DFT results

| formula | case | method | remark | ⁶⁹Ga A-tensor eigenvalue of least magnitude [MHz] | middle principal value of A(⁶⁹Ga) by magnitude [MHz] | ⁶⁹Ga A-tensor eigenvalue of largest magnitude [MHz] |
|---|---|---|---|---|---|---|
| α-GaN | vacancy–tin complex (VGa–SnGa), charge 0, spin 1, about Cs symmetry, nucleus: Ga with 4 N at 1.92 to 1.95 Å, 1.93 Å from the atom with the most spin, mean of 2 alike | HSE06 | the isotropic part lacks core polarization | -45.7 | -50.0 | -51.5 |